[DFT (r2SCAN)] ZrMoS4 (zirconium molybdenum sulfide) (P-3m1), bromine replacing sulfur (site 4 of 4), 1 in 32 (remark: doubtful: it includes the strain energy of another functional's geometry): energy of substitution = 0.8 eV
[DFT (r2SCAN)] Ca2PtAu intermetallic (Fm-3m), zirconium replacing calcium, 1 in 16: energy of substitution = 0.1 eV
[r²SCAN+rVV10] Ag2CoAlF7 (Imma), Cl substituting for F (next to 2 Co), 1 in 28 (remark: doubtful: it includes the strain energy of another functional's geometry): energy of substitution = 1.6 eV
[DFT (r2SCAN)] Fe3Ni13 intermetallic (P-6m2), cobalt replacing nickel (next to 12 Ni), 1 in 39 (remark: doubtful: it includes the strain energy of another functional's geometry): energy of substitution = -0.1 eV
[PET-OMAD-S+D3(BJ) (machine-learned potential)] CsRbMg2Bi2 intermetallic (P4mm), indium replacing magnesium, 1 in 8: energy of substitution = 0.7 eV
[r²SCAN+rVV10] In3AlN4 (P3m1), Zn substituting for In (site 1 of 6), 1 in 18: energy of substitution = 1.3 eV
[hybrid DFT (HSE06)] AgCu2Al4 intermetallic (I4mm), zinc replacing copper (next to 8 Al and 4 Cu), 1 in 10: energy of substitution = 0.4 eV
[PET-OMAD-S (machine-learned potential)] Y3Zn9Al2 (C2/m), Ge substituting for Al, 1 in 4: energy of substitution = 0.0 eV
[DFT (PBEsol)] L12 VPt3, chromium replacing vanadium, 1 in 8: energy of substitution = 0.6 eV
[N12] Sr4Hf3TiO12 (strontium hafnium titanium oxide) (P-1), arsenic replacing oxygen (site 5 of 6), 1 in 24 (remark: doubtful: it includes the strain energy of another functional's geometry): energy of substitution = 8.5 eV
[r²SCAN+SOC] ScTiCu4Al2 intermetallic (P4/mmm), mercury replacing aluminum (14-fold site), 1 in 8: energy of substitution = 0.7 eV
[DFT (LDA)] chalcopyrite ZnGeAs2 (I-42d), phosphorus replacing zinc, 1 in 16 (remark: doubtful: it includes the strain energy of another functional's geometry): energy of substitution = 2.3 eV
[DFT (PBEsol)] Ca2IrPt3Si4 (calcium iridium platinum silicide) (C222), zirconium replacing calcium, 1 in 6: energy of substitution = 0.2 eV
[hybrid DFT (HSE06)] MgCdSSe (Pm), bromine replacing sulfur (next to 3 Cd and 1 Mg), 1 in 8 (remark: doubtful: it includes the strain energy of another functional's geometry): energy of substitution = 1.5 eV
[optB88-vdW] SrLaAsSe (R3m), bismuth replacing selenium, 1 in 7 (remark: doubtful: it includes the strain energy of another functional's geometry): energy of substitution = 3.2 eV
[PET-OMAD-S (machine-learned potential)] CaAgBi intermetallic (Cmc2_1), cadmium replacing silver, 1 in 8: energy of substitution = 0.3 eV
[MACE-MPA-0+D3(BJ) (machine-learned potential)] orpiment (As2S3), bromine replacing sulfur (site 1 of 3), 1 in 24: energy of substitution = -0.2 eV
[DFT (PBEsol)] Cu2CdSnS2Se2 (C2), bromine replacing selenium, 1 in 8: energy of substitution = 0.3 eV
[hybrid DFT (HSE06)] Ba2In2O5 (C2/c), Pb substituting for In, 1 in 8: energy of substitution = 2.1 eV
[SevenNet-0 (machine-learned potential)] NbSe2 (niobium selenide) (P-6m2), germanium replacing selenium (site 4 of 4), 1 in 24 (remark: doubtful: it includes the strain energy of another functional's geometry): energy of substitution = 1.7 eV
[DFT (PBEsol)] V13W3 intermetallic (Amm2), niobium replacing tungsten (next to 12 V and 2 W), 1 in 6: energy of substitution = 0.4 eV
[DFT (r2SCAN)] TiMnGa4 (P4/mmm), V substituting for Ti, 1 in 4 (remark: doubtful: the cells may be in different spin or electronic states, so their differences needn't come from the stated change): energy of substitution = 0.0 eV
[WC] Hf2S (hafnium sulfide) (P6_3/mmc), molybdenum replacing hafnium, 1 in 16 (remark: doubtful: it includes the strain energy of another functional's geometry): energy of substitution = 1.8 eV
[DFT (r2SCAN)] Pd4NiAlP (palladium nickel aluminum phosphide) (P4/mmm), zinc replacing palladium, 1 in 16: energy of substitution = 0.9 eV
[r²SCAN+SOC] 1T-PtSe2 (P-3m1), Ir substituting for Pt, 1 in 18 (remark: doubtful: it includes the strain energy of another functional's geometry): energy of substitution = 0.1 eV
[r²SCAN+SOC] Zr5Pb3Se (P63/mcm), S substituting for Se, 1 in 4 (remark: doubtful: it includes the strain energy of another functional's geometry): energy of substitution = -0.9 eV
[LAK] Ti2VSi2 (P4/mbm), Ge substituting for Si, 1 in 12 (remark: doubtful: it includes the strain energy of another functional's geometry): energy of substitution = 0.4 eV
[r²SCAN+rVV10] NbVO5 (niobium vanadium oxide) (Pnma), germanium replacing oxygen (site 3 of 4), 1 in 20 (remark: doubtful: it includes the strain energy of another functional's geometry): energy of substitution = 5.7 eV
[DFT (PBEsol)] ScRh4Ga3 (R-3m), Ni substituting for Rh (8-fold site), 1 in 16: energy of substitution = 0.9 eV
[DFT (PBEsol)] IrSn intermetallic (P-3m1), iron replacing tin, 1 in 18 (remark: doubtful): energy of substitution = 2.3 eV
[hybrid DFT (HSE06)] Mg2Zn3SSe4 (Imm2), Cu substituting for Mg (next to 4 Se), 1 in 10: energy of substitution = 3.0 eV
[DFT (PBEsol)] Nb3Au2 intermetallic (I4/mmm), gallium replacing gold, 1 in 10: energy of substitution = -0.1 eV